Simulation summary

| crystal | system | method | r(Cl-La) at the TS, bond formed [angstrom] | r(Ga-F) at the TS, bond formed [angstrom] | Ga-Cl separation at the saddle point (bond broken in the reaction) [angstrom] | lower limit of the imaginary vibrational frequency at the transition state [cm-1] |
|---|---|---|---|---|---|---|
| LaF3(0001) | ligand transfer F* + GaCl3 → Cl* + GaFCl2, which hands Cl to a top La atom (originally bonded to 9 F), 1.33 nm² cell | r2SCAN+rVV10 | 2.78 | 1.86 | 3.13 | 56 |